Relaxed structures from a DFT study of an O vacancy near the interface of Al-doped HfO2/SiO2 on Si(001)

They can include metastable forms and reference structures, such as a clean host or a free molecule. Learned potentials proposed many of the starting structures, and made any amorphous part.

A reaction's end (Al4H6Hf30O130Si122), relaxed in r2SCAN:
292
Lattice="10.8885 0 0 0 10.8885 0 1.0586 -0.7859 38.2747" pbc="T T T"
O 2.978 2.782 0.145
Si 9.402 9.177 0.284
Si 1.959 1.535 0.39
Si 9.952 4.229 0.459
Si 1.221 6.485 0.514
Si 7.254 6.904 0.549
Si 6.461 0.75 0.557
Si 4.814 9.916 0.633
Si 4.106 3.834 0.653
Si 0.224 2.586 1.663
Si 0.101 8.11 1.738
Si 8.315 10.753 1.695
Si 5.64 2.563 1.848
Si 8.409 5.344 1.839
Si 2.871 5.411 1.831
Si 5.686 8.104 1.821
Si 2.991 10.827 1.777
Si 9.715 1.249 3.029
Si 1.535 3.958 3.139
Si 7.018 3.968 3.137
Si 4.271 6.759 3.141
Si 1.551 9.447 3.055
Si 4.257 1.275 3.249
Si 9.713 6.743 3.202
Si 7.053 9.411 3.209
Si 0.19 -0.087 4.434
Si 8.389 2.609 4.468
Si 0.195 5.341 4.504
Si 5.637 5.354 4.473
Si 2.895 8.105 4.483
Si 5.65 10.78 4.538
Si 2.887 2.644 4.552
Si 8.365 8.062 4.583
Si 1.56 6.712 5.848
Si 1.521 1.26 5.867
Si 7.016 1.276 5.856
Si 4.28 4.01 5.858
Si 9.714 3.984 5.864
Si 6.975 6.695 5.894
Si 4.258 9.434 5.883
Si 9.747 9.45 5.857
Si 2.893 -0.09 7.239
Si 8.368 -0.09 7.206
Si 5.637 2.636 7.208
Si 11.064 2.626 7.235
Si 8.348 5.334 7.242
Si 2.924 5.364 7.213
Si 5.61 8.064 7.245
Si 11.081 8.067 7.211
Si 4.276 1.281 8.586
Si 9.7 1.257 8.588
Si 1.565 3.998 8.57
Si 6.977 3.979 8.599
Si 4.253 6.703 8.607
Si 9.713 6.722 8.593
Si 1.526 9.421 8.588
Si 6.997 9.451 8.571
Si 5.646 -0.079 9.949
Si 11.038 -0.12 9.947
Si 8.327 2.596 9.94
Si 11.106 5.363 9.935
Si 2.882 8.069 9.944
Si 8.337 8.095 9.949
Si 2.906 2.634 9.951
Si 5.617 5.343 9.958
Si 9.727 3.962 11.221
Si 1.531 1.231 11.27
Si 4.266 3.985 11.336
Si 6.956 6.746 11.296
Si 4.256 9.433 11.262
Si 6.998 1.259 11.367
Si 1.547 6.731 11.351
Si 9.669 9.448 11.363
Si 8.391 5.359 12.525
Si 2.908 -0.115 12.625
Si 11.033 2.573 12.596
Si 5.629 2.628 12.71
Si 2.939 5.377 12.7
Si 5.552 8.094 12.676
Si 11.049 8.096 12.708
Si 8.309 -0.11 12.796
Si 1.522 3.956 13.89
Si 7.023 4.09 13.932
Si 4.247 1.231 14.027
Si 9.661 6.697 13.989
Si 9.716 1.276 14.113
Si 1.565 9.433 14.051
Si 6.868 9.417 14.131
Si 4.266 6.717 14.153
Si 10.861 5.085 15.201
Si 6.193 5.858 15.244
Si 7.855 7.587 15.195
Si 2.71 2.485 15.251
Si 8.57 2.989 15.271
Si 0.558 0.216 15.353
Si 3.007 8.226 15.498
Si 5.199 10.505 15.472
O 1.608 1.388 15.792
O 9.733 4.038 15.753
O 4.116 9.353 15.934
H 3.328 3.151 16.425
O 0.778 5.565 16.525
H 8.221 7.898 16.596
O 7.803 2.592 16.661
O 6.057 5.386 16.813
O 11.104 10.419 16.797
O 5.59 0.347 16.872
O 2.321 7.63 16.884
Si 1.181 6.695 17.59
O 9.779 1.469 17.948
O 10.737 7.552 17.929
Si 8.306 2.099 18.107
Si 10.553 0.077 18.208
O 3.96 5.09 18.286
Si 5.501 5.563 18.305
Si 5.971 0.136 18.435
O 7.279 1.045 18.692
O 6.388 9.489 18.65
O 9.541 9.817 18.725
O 5.67 7.061 18.862
O 1.639 5.908 18.954
O 8.24 7.62 18.978
Si 9.734 8.231 19
O 8.436 3.29 19.212
O 0.794 0.335 19.347
O 6.245 4.586 19.337
Si 6.748 8.129 19.425
O 4.852 0.606 19.496
Si 2.903 5.009 19.503
H 10.039 3.416 19.788
O 2.544 3.462 19.872
H 11.068 4.535 19.951
Si 7.479 4.128 20.23
O 10.765 3.715 20.358
O 10.406 8.069 20.454
O 8.372 5.389 20.772
O 3.52 5.7 20.832
Si 11.457 0.782 20.912
O 9.794 1.069 21.011
O 6.679 8.29 21.026
O 7.041 0.241 21.296
Si 2.076 2.69 21.26
Hf 5.017 0.743 21.469
O 6.884 3.257 21.462
Si 8.51 0.553 21.838
O 0.816 10.363 21.888
O 3.444 2.049 21.993
Si 8.982 5.842 22.199
O 1.963 7.922 22.179
O 4.035 10.157 22.196
O 1.663 3.848 22.311
Hf 10.89 8.557 22.26
Al 7.551 8.684 22.446
O 10.585 5.816 22.453
O 8.954 9.938 22.52
Hf 3.079 6.403 22.593
O 8.786 7.42 22.623
O 8.291 1.454 23.191
O 8.2 4.863 23.256
O 5.556 1.475 23.377
Al 11.522 4.672 23.413
O 4.288 7.661 23.442
Hf 6.905 2.986 23.452
Hf 2.915 9.412 23.582
O 1.926 5.734 24.137
O 6.935 9.067 24.053
O 0.794 8.78 24.229
Hf 3.836 2.071 24.411
O 5.144 3.789 24.364
O 10.421 3.876 24.54
O 2.623 0.377 24.555
Hf 8.623 -0.188 24.662
O 10.376 0.715 24.683
O 2.233 3.229 24.935
Hf 5.595 7.96 25.222
Hf 8.735 5.174 25.257
O 6.949 6.227 25.273
O 7.591 3.456 25.379
O 3.967 9.295 25.371
Hf 11.279 2.23 25.477
O 10.254 6.342 25.668
O 7.593 0.882 25.831
O 4.319 6.287 25.784
Hf 11.045 8.178 26.027
O 9.326 9.355 26.002
Hf 5.697 4.765 26.143
Hf 2.497 5.128 26.05
O 4.326 1.463 26.305
Hf 2.987 -0.162 26.665
O 1.525 1.377 26.905
O 3.928 4.071 26.995
O 1.532 6.751 27
O 6.354 8.531 27.011
O 0.972 4.234 27.122
O 1.492 9.314 27.102
Hf 8.088 2.256 27.173
O 10.081 2.298 27.162
O 8.708 4.718 27.332
O 6.293 3.252 27.562
O 9.956 7.648 27.811
O 6.16 5.884 27.884
Hf 10.465 5.661 27.991
Hf 8.699 9.266 28.003
O 3.891 9.076 28.188
O 7.981 0.367 28.307
Hf 4.445 2.432 28.289
O 3.172 0.759 28.54
Hf 0.986 2.581 28.528
Hf 2.097 7.971 28.63
Hf 5.642 7.697 28.721
O 3.656 6.626 29.01
O 10.22 9.947 29.049
O 2.761 3.317 29.197
Hf 7.126 4.72 29.181
O 7.988 2.83 29.412
O 7.651 8.262 29.35
O 5.469 0.94 29.461
O 10.848 4.09 29.468
O 11.676 6.596 29.592
O 5.238 3.902 29.805
O 8.945 5.766 29.775
Hf 3.906 -0.552 29.887
Hf 7.437 1.069 30.063
O 1.916 9.471 30.091
Hf 3.609 5.016 30.191
O 11.722 1.48 30.288
O 6.476 6.318 30.445
O 5.083 8.694 30.473
Hf 10.969 -0.451 30.739
Al 8.107 7.097 30.743
Hf 10.947 5.36 31.038
O 8.943 0.179 31.12
O 1.984 4.858 31.444
O 3.841 -0.039 31.774
O 6.587 0.335 31.824
O 4.06 6.142 31.787
Al 1.225 2.183 31.901
O 9.487 6.617 32.047
O 7.506 8.257 32.004
O 10.117 9.164 32.232
O 10.888 3.459 32.341
Hf 5.451 7.626 32.251
O 0.952 7.073 32.527
O 11.476 0.645 32.631
O 2.755 2.475 32.644
Si 5.169 0.028 32.652
Hf 7.99 10.036 32.742
Si 10.397 7.701 32.906
O 7.279 3.45 33.137
Hf 2.573 6.019 33.233
O 6.287 6.061 33.213
O 5.678 9.491 33.228
O 3.54 7.996 33.355
O 5.123 1.394 33.493
O 4.684 3.938 33.515
O 9.166 1.414 33.591
Si 3.944 2.494 33.714
Si 6.19 4.563 33.741
Si 10.697 0.935 34.031
Si 10.961 3.722 34.01
Si 8.301 2.723 34.197
O 1.068 4.928 34.193
O 9.425 3.856 34.546
O 10.12 7.977 34.5
O 11.417 2.258 34.635
O 7.622 -0.463 34.675
O 3.493 -0.443 34.662
Si 3.22 8.855 34.709
O 10.674 -0.348 34.99
O 3.483 5.853 34.997
O 1.637 8.631 34.982
O 3.513 2.119 35.248
O 6.592 4.578 35.294
O 7.503 2.057 35.425
Si 11.026 9.002 35.435
Si 7.084 0.529 35.839
Si 3.886 0.638 35.84
O 4.046 8.212 35.939
O 5.476 0.472 36.151
Si 3.903 6.634 36.325
Si 6.362 4.938 36.825
O 5.3 6.141 36.966
O 10.862 8.884 37.029
O 2.91 0.241 37.091
O 7.849 0.228 37.236
H 10.35 2.897 37.519
O 7.751 5.403 37.475
O 2.79 6.507 37.479
H 5.602 8.818 37.49
O 5.837 3.614 37.564
O 1.239 4.556 38.245
O 9.372 7.221 38.254

A reaction's end (Al4H6Hf30O130Si122), relaxed in r2SCAN:
292
Lattice="10.8885 0 0 0 10.8885 0 1.0586 -0.7859 38.2747" pbc="T T T"
O 2.977 2.788 0.141
Si 9.4 9.185 0.282
Si 1.958 1.542 0.388
Si 9.953 4.234 0.449
Si 1.219 6.489 0.51
Si 7.258 6.91 0.544
Si 6.463 0.759 0.558
Si 4.819 9.924 0.625
Si 4.104 3.84 0.651
Si 0.222 2.591 1.655
Si 0.099 8.114 1.731
Si 8.314 10.757 1.693
Si 5.638 2.569 1.845
Si 8.412 5.347 1.83
Si 2.868 5.415 1.827
Si 5.686 8.109 1.811
Si 2.992 10.83 1.766
Si 9.716 1.253 3.021
Si 1.553 9.45 3.043
Si 1.534 3.96 3.132
Si 7.02 3.972 3.128
Si 4.271 6.763 3.131
Si 4.256 1.276 3.242
Si 9.714 6.745 3.196
Si 7.052 9.412 3.202
Si 0.192 -0.086 4.42
Si 2.885 2.644 4.543
Si 8.39 2.611 4.458
Si 0.195 5.342 4.495
Si 5.637 5.357 4.461
Si 2.895 8.108 4.47
Si 5.65 10.781 4.529
Si 8.364 8.062 4.574
Si 7.017 1.276 5.844
Si 4.281 4.011 5.843
Si 1.562 6.714 5.834
Si 9.75 9.451 5.841
Si 1.519 1.257 5.855
Si 9.713 3.984 5.853
Si 6.973 6.694 5.882
Si 4.256 9.433 5.871
Si 2.89 -0.093 7.224
Si 8.372 -0.091 7.191
Si 5.637 2.636 7.191
Si 11.062 2.623 7.222
Si 8.345 5.331 7.229
Si 2.926 5.366 7.196
Si 5.608 8.062 7.231
Si 11.081 8.067 7.193
Si 1.566 3.998 8.546
Si 6.999 9.447 8.548
Si 4.273 1.281 8.564
Si 9.699 1.256 8.578
Si 6.975 3.976 8.585
Si 4.255 6.699 8.597
Si 9.712 6.722 8.572
Si 1.526 9.414 8.573
Si 5.648 -0.08 9.917
Si 11.041 -0.124 9.929
Si 2.91 2.641 9.926
Si 8.321 2.594 9.93
Si 5.62 5.337 9.949
Si 11.103 5.357 9.906
Si 2.88 8.059 9.932
Si 8.332 8.088 9.928
Si 1.537 1.24 11.238
Si 9.723 3.968 11.2
Si 4.269 9.43 11.228
Si 4.269 3.977 11.326
Si 1.544 6.706 11.327
Si 6.963 6.734 11.287
Si 9.663 9.443 11.333
Si 6.982 1.256 11.351
Si 8.398 5.35 12.53
Si 2.938 -0.092 12.572
Si 11.028 2.575 12.563
Si 5.552 8.086 12.649
Si 5.625 2.624 12.715
Si 2.932 5.353 12.692
Si 11.038 8.074 12.662
Si 8.297 -0.116 12.762
Si 1.521 3.919 13.886
Si 7.026 4.079 13.944
Si 1.574 9.445 13.925
Si 4.247 1.225 14.042
Si 9.674 6.692 13.992
Si 9.687 1.292 14.061
Si 4.255 6.716 14.124
Si 6.871 9.405 14.102
Si 0.506 0.163 15.227
Si 10.882 5.071 15.195
Si 6.181 5.86 15.226
Si 7.853 7.58 15.18
Si 2.654 2.414 15.271
Si 8.576 2.985 15.303
Si 2.981 8.267 15.398
Si 5.221 10.486 15.463
O 1.556 1.291 15.786
O 9.748 4.035 15.753
O 4.103 9.356 15.882
H 3.237 3.066 16.469
O 0.834 5.54 16.506
H 8.184 7.904 16.586
O 10.928 10.231 16.565
O 7.863 2.581 16.718
O 6.044 5.382 16.79
O 2.202 7.741 16.75
O 5.648 0.245 16.891
Si 1.156 6.754 17.508
O 9.792 1.286 17.898
O 10.637 7.456 17.884
Si 10.386 -0.204 18.002
Si 8.375 2.023 18.145
Si 5.564 5.513 18.312
O 4.051 4.939 18.36
Si 5.989 0.085 18.471
O 9.288 9.618 18.503
O 7.295 1.002 18.711
O 6.37 9.442 18.789
O 1.776 6.153 18.874
O 5.593 7.025 18.863
O 8.146 7.428 19.012
Si 9.617 8.091 18.963
O 0.634 -0.248 19.164
O 8.603 3.147 19.29
O 6.487 4.627 19.281
O 4.834 0.605 19.477
Si 2.947 5.234 19.497
Si 6.696 8.032 19.485
O 2.316 3.786 19.998
Si 7.649 4.066 20.218
O 10.317 8.048 20.42
Si 11.274 0.261 20.677
H 1.275 1.414 20.734
O 3.659 5.98 20.736
O 8.645 5.237 20.791
O 9.71 0.81 20.888
O 6.693 8.126 21.1
O 6.922 0.189 21.287
Hf 4.93 0.724 21.456
Si 2.297 3.21 21.503
O 6.932 3.283 21.457
Si 8.413 0.411 21.793
H 10.884 2.585 21.831
O 0.737 10.109 21.843
O 3.371 2.092 21.91
O 0.758 3.022 22.225
Si 9.155 5.697 22.244
O 2.016 7.84 22.216
O 3.934 10.156 22.186
Hf 10.939 8.264 22.264
O 2.513 4.462 22.505
O 10.768 5.704 22.507
Al 7.594 8.504 22.509
O 8.863 9.841 22.516
Hf 3.222 6.388 22.609
O 8.9 7.279 22.67
O 8.285 1.392 23.106
O 8.296 4.767 23.272
O 5.475 1.503 23.355
Hf 6.926 2.954 23.434
Al 0.929 4.548 23.543
O 4.364 7.712 23.527
Hf 2.919 9.381 23.642
O 6.989 8.97 24.098
O 0.791 8.768 24.229
O 1.941 5.908 24.322
O 5.194 3.801 24.359
Hf 3.862 2.124 24.534
Hf 8.643 -0.231 24.631
O 2.674 0.391 24.578
O 10.379 0.695 24.646
O 10.475 3.926 24.621
O 2.126 3.281 24.766
Hf 8.787 5.136 25.279
O 6.974 6.199 25.267
Hf 5.622 7.955 25.276
O 7.614 3.424 25.377
O 3.983 9.305 25.432
Hf 11.256 2.212 25.459
O 7.62 0.867 25.79
O 10.227 6.37 25.773
O 4.362 6.311 25.876
Hf 11.058 8.201 26.048
O 9.339 9.357 26.012
Hf 2.51 5.248 26.121
Hf 5.729 4.759 26.153
O 4.389 1.436 26.343
Hf 3 -0.161 26.691
O 1.593 1.468 26.865
O 3.928 3.987 26.881
O 1.54 6.816 27.057
O 6.409 8.554 27.067
O 1.49 9.359 27.126
Hf 8.089 2.235 27.162
O 10.091 2.284 27.164
O 0.988 4.293 27.162
O 8.71 4.702 27.357
O 6.308 3.252 27.571
O 6.174 5.888 27.898
O 9.98 7.699 27.869
Hf 10.452 5.699 28.017
Hf 8.685 9.278 28.008
O 3.896 9.094 28.218
O 7.948 0.381 28.301
Hf 4.45 2.453 28.308
Hf 0.994 2.627 28.515
O 3.162 0.784 28.561
Hf 2.1 8.005 28.677
Hf 5.665 7.702 28.755
O 3.656 6.63 29.023
O 10.204 10.023 29.039
O 2.778 3.365 29.186
Hf 7.15 4.723 29.186
O 7.996 2.835 29.429
O 7.667 8.285 29.389
O 5.46 0.957 29.481
O 10.85 4.109 29.488
O 11.685 6.618 29.625
O 5.246 3.913 29.805
O 8.95 5.786 29.782
Hf 3.915 -0.525 29.906
Hf 7.435 1.08 30.071
O 1.91 9.508 30.113
Hf 3.625 5.034 30.219
O 0.843 1.52 30.285
O 6.483 6.331 30.451
O 5.084 8.707 30.495
Hf 10.963 -0.408 30.73
Al 8.113 7.112 30.766
O 8.939 0.207 31.134
Hf 10.957 5.373 31.056
O 1.995 4.87 31.464
O 3.841 -0.029 31.796
O 6.585 0.34 31.831
O 4.066 6.167 31.808
Al 1.229 2.21 31.903
O 7.509 8.27 32.03
O 9.493 6.636 32.056
O 10.121 9.186 32.224
Hf 5.454 7.649 32.276
O 10.893 3.483 32.356
O 0.958 7.092 32.54
O 11.477 0.674 32.63
O 2.762 2.489 32.646
Si 5.171 0.041 32.67
Hf 7.998 10.054 32.752
Si 10.403 7.727 32.906
O 7.286 3.468 33.142
Hf 2.576 6.039 33.25
O 6.296 6.077 33.219
O 5.681 9.508 33.254
O 3.542 8.016 33.37
O 5.132 1.414 33.5
O 4.688 3.954 33.51
O 9.172 1.437 33.6
Si 3.95 2.512 33.717
Si 6.194 4.579 33.743
Si 10.704 0.959 34.035
Si 10.966 3.743 34.025
Si 8.306 2.744 34.206
O 1.073 4.948 34.211
O 10.121 8.006 34.498
O 11.423 2.279 34.645
O 9.429 3.877 34.559
O 3.498 -0.424 34.666
O 7.629 -0.441 34.682
Si 3.222 8.875 34.722
O 10.683 -0.326 34.992
O 3.499 5.867 35.004
O 1.64 8.649 34.995
O 3.518 2.139 35.251
O 6.587 4.591 35.297
O 7.507 2.078 35.432
Si 11.028 9.025 35.438
Si 7.088 0.55 35.845
Si 3.89 0.659 35.845
O 4.049 8.23 35.95
O 5.479 0.492 36.157
Si 3.911 6.65 36.334
Si 6.363 4.949 36.829
O 5.307 6.158 36.976
O 10.858 8.903 37.031
O 2.908 0.253 37.088
O 7.854 0.244 37.24
H 10.351 2.901 37.509
O 7.756 5.405 37.472
O 2.793 6.518 37.481
H 5.616 8.829 37.479
O 5.834 3.625 37.564
O 1.24 4.56 38.234
O 9.374 7.227 38.246

A reaction's end (Al4H6Hf30O130Si122), relaxed in HSE06:
292
Lattice="10.8885 0 0 0 10.8885 0 1.0586 -0.7859 38.2747" pbc="T T T"
O 0.182 5.338 -0.001
O 2.978 2.796 0.171
Si 9.402 9.182 0.288
Si 1.969 1.544 0.405
Si 9.954 4.229 0.48
Si 1.222 6.481 0.534
Si 6.46 0.751 0.574
Si 7.257 6.914 0.565
Si 4.108 3.843 0.673
Si 4.814 9.921 0.659
Si 0.228 2.587 1.677
Si 0.1 8.114 1.743
Si 8.315 10.753 1.704
Si 5.688 8.109 1.839
Si 2.992 10.835 1.795
Si 5.639 2.564 1.862
Si 8.409 5.348 1.85
Si 2.87 5.412 1.853
Si 9.715 1.25 3.035
Si 7.018 3.97 3.145
Si 1.548 9.451 3.061
Si 1.534 3.957 3.153
Si 9.713 6.748 3.209
Si 4.27 6.763 3.154
Si 7.054 9.415 3.219
Si 4.257 1.28 3.263
Si 0.186 -0.087 4.437
Si 8.388 2.61 4.47
Si 0.191 5.342 4.508
Si 5.634 5.354 4.479
Si 2.89 8.109 4.487
Si 5.649 10.781 4.543
Si 2.885 2.645 4.561
Si 8.363 8.062 4.588
Si 1.556 6.713 5.848
Si 1.516 1.259 5.868
Si 7.013 1.277 5.857
Si 4.277 4.011 5.861
Si 9.71 3.984 5.864
Si 6.971 6.694 5.895
Si 4.254 9.435 5.883
Si 9.744 9.45 5.858
Si 2.886 -0.092 7.235
Si 8.363 -0.092 7.202
Si 5.632 2.635 7.204
Si 11.058 2.624 7.231
Si 8.342 5.332 7.238
Si 2.917 5.363 7.209
Si 5.604 8.062 7.241
Si 11.075 8.065 7.206
Si 4.269 1.28 8.577
Si 9.693 1.254 8.581
Si 1.558 3.995 8.563
Si 6.97 3.977 8.591
Si 4.246 6.7 8.6
Si 9.706 6.72 8.584
Si 1.519 9.418 8.58
Si 6.99 9.449 8.562
Si 5.638 -0.081 9.934
Si 11.029 -0.125 9.935
Si 2.898 2.63 9.939
Si 8.318 2.591 9.928
Si 5.609 5.338 9.947
Si 11.096 5.359 9.922
Si 2.873 8.064 9.931
Si 8.328 8.09 9.936
Si 9.715 3.959 11.204
Si 4.248 9.43 11.241
Si 1.522 1.226 11.254
Si 4.259 3.978 11.321
Si 1.537 6.725 11.332
Si 6.947 6.74 11.281
Si 9.658 9.444 11.346
Si 6.987 1.256 11.353
Si 8.375 5.348 12.508
Si 2.899 -0.123 12.601
Si 11.02 2.57 12.573
Si 5.542 8.09 12.649
Si 5.617 2.621 12.697
Si 2.928 5.368 12.676
Si 11.036 8.087 12.683
Si 8.296 -0.115 12.775
Si 1.512 3.948 13.865
Si 7.008 4.083 13.922
Si 4.234 1.219 14.008
Si 9.648 6.688 13.961
Si 1.553 9.424 14.018
Si 9.699 1.275 14.084
Si 4.254 6.714 14.116
Si 6.853 9.41 14.104
Si 2.692 2.47 15.224
Si 10.849 5.076 15.172
Si 6.174 5.862 15.218
Si 7.842 7.578 15.159
Si 0.54 0.207 15.309
Si 8.559 2.983 15.257
Si 5.179 10.485 15.447
Si 2.989 8.21 15.462
O 9.724 4.03 15.719
O 1.589 1.374 15.752
O 4.097 9.333 15.893
H 3.304 3.132 16.403
O 0.762 5.551 16.497
H 8.209 7.887 16.559
O 7.799 2.601 16.653
O 11.075 10.399 16.741
O 6.019 5.43 16.794
O 2.308 7.606 16.846
O 5.562 0.306 16.856
Si 1.182 6.669 17.565
O 9.746 1.425 17.909
O 10.74 7.513 17.932
Si 8.285 2.071 18.091
Si 10.525 0.038 18.156
O 3.983 5.058 18.325
Si 5.509 5.563 18.304
Si 5.946 0.105 18.417
O 6.377 9.464 18.646
O 7.248 1.022 18.652
O 9.523 9.774 18.667
O 1.656 5.869 18.913
O 5.664 7.047 18.897
O 8.235 7.595 18.975
Si 9.731 8.202 18.987
O 8.424 3.227 19.229
O 0.766 0.278 19.292
O 6.294 4.585 19.299
Si 6.752 8.118 19.43
O 4.84 0.576 19.486
H 11.174 4.379 19.543
Si 2.905 4.988 19.517
H 10.009 3.4 19.691
O 2.559 3.452 19.908
O 10.851 3.657 20.087
Si 7.49 4.11 20.227
O 10.401 8.076 20.442
Si 11.448 0.749 20.848
O 8.407 5.35 20.766
O 3.471 5.683 20.864
O 9.793 1.046 20.987
O 6.699 8.292 21.029
Si 2.047 2.613 21.238
O 7.045 0.256 21.286
Hf 5.019 0.75 21.456
O 6.867 3.278 21.466
Si 8.513 0.55 21.828
O 0.807 10.356 21.853
O 3.437 2.034 21.983
Si 9.002 5.829 22.189
O 1.98 7.961 22.188
Hf 10.9 8.565 22.242
O 4.039 10.18 22.207
O 1.469 3.601 22.351
O 10.6 5.79 22.44
Al 7.569 8.673 22.452
O 8.953 9.94 22.522
Hf 3.111 6.466 22.601
O 8.806 7.408 22.606
O 8.301 1.457 23.175
O 8.214 4.869 23.257
O 5.557 1.493 23.363
Al 11.516 4.637 23.398
O 4.311 7.72 23.446
Hf 6.911 2.993 23.453
Hf 2.919 9.453 23.594
O 1.962 5.684 24.066
O 6.955 9.058 24.055
O 0.785 8.788 24.22
Hf 3.84 2.088 24.402
O 5.154 3.791 24.363
O 2.618 0.402 24.566
O 10.426 3.908 24.582
Hf 8.641 -0.167 24.661
O 10.382 0.738 24.696
O 2.246 3.245 24.956
Hf 5.6 7.976 25.223
Hf 8.74 5.188 25.259
O 6.947 6.238 25.272
O 7.587 3.481 25.381
O 3.968 9.324 25.377
Hf 11.292 2.249 25.486
O 4.318 6.288 25.747
O 10.245 6.365 25.703
O 7.618 0.91 25.826
Hf 2.504 5.132 26.036
Hf 11.05 8.201 26.031
O 9.33 9.377 26.015
Hf 5.702 4.78 26.139
O 4.325 1.485 26.299
Hf 2.992 -0.136 26.67
O 1.527 1.403 26.923
O 3.932 4.098 26.997
O 1.549 6.774 26.979
O 6.331 8.539 27.014
O 0.983 4.261 27.135
O 1.5 9.334 27.096
Hf 8.095 2.278 27.178
O 10.088 2.322 27.169
O 8.706 4.738 27.335
O 6.296 3.27 27.561
O 9.996 7.69 27.829
O 6.153 5.9 27.882
Hf 10.469 5.687 27.988
Hf 8.723 9.298 28.018
O 3.886 9.091 28.203
O 7.98 0.392 28.314
Hf 4.45 2.454 28.289
O 3.195 0.773 28.537
Hf 0.981 2.613 28.538
Hf 2.095 7.991 28.624
Hf 5.642 7.711 28.728
O 3.653 6.647 29.019
O 10.226 9.994 29.062
O 2.768 3.333 29.199
Hf 7.126 4.739 29.174
O 7.661 8.282 29.344
O 7.978 2.848 29.415
O 5.471 0.965 29.473
O 10.843 4.116 29.471
O 11.685 6.602 29.584
O 5.237 3.928 29.797
O 8.944 5.788 29.773
Hf 3.905 -0.54 29.892
Hf 7.432 1.087 30.071
O 1.914 9.492 30.089
Hf 3.606 5.033 30.191
O 0.841 1.509 30.306
O 6.478 6.343 30.438
O 5.085 8.709 30.478
Al 8.109 7.118 30.735
Hf 10.972 -0.421 30.754
Hf 10.951 5.383 31.038
O 8.935 0.192 31.136
O 1.984 4.88 31.45
O 3.843 -0.037 31.783
O 6.584 0.345 31.828
O 4.061 6.149 31.796
Al 1.231 2.206 31.92
O 9.498 6.643 32.04
O 7.51 8.262 32.005
O 10.121 9.184 32.237
Hf 5.46 7.625 32.251
O 10.895 3.479 32.355
O 0.953 7.089 32.53
O 11.479 0.668 32.643
Si 5.17 0.03 32.657
O 2.764 2.493 32.657
Hf 7.981 10.043 32.746
Si 10.402 7.722 32.905
O 7.293 3.456 33.166
Hf 2.572 6.034 33.241
O 6.288 6.056 33.218
O 5.695 9.496 33.223
O 3.552 7.999 33.377
O 5.121 1.39 33.502
O 4.702 3.931 33.544
O 9.18 1.435 33.615
Si 3.952 2.495 33.727
Si 6.201 4.566 33.763
Si 10.707 0.955 34.046
Si 10.967 3.738 34.021
Si 8.315 2.736 34.226
O 1.067 4.947 34.198
O 10.129 8 34.498
O 11.43 2.278 34.642
O 9.438 3.869 34.568
O 3.517 -0.451 34.685
O 7.626 -0.446 34.681
Si 3.227 8.853 34.731
O 10.692 -0.33 35.001
O 3.471 5.859 35.007
O 1.641 8.646 34.994
O 3.517 2.112 35.255
O 6.607 4.588 35.313
Si 11.032 9.018 35.442
O 7.526 2.063 35.452
Si 7.096 0.536 35.853
Si 3.902 0.64 35.853
O 4.037 8.206 35.965
O 5.489 0.487 36.162
Si 3.896 6.627 36.337
Si 6.365 4.947 36.842
O 5.297 6.142 36.968
O 10.858 8.889 37.033
O 2.931 0.251 37.108
O 7.846 0.224 37.254
H 10.357 2.896 37.539
O 7.746 5.419 37.496
O 2.795 6.49 37.497
H 5.59 8.817 37.52
O 5.842 3.632 37.592
O 9.373 7.227 38.271
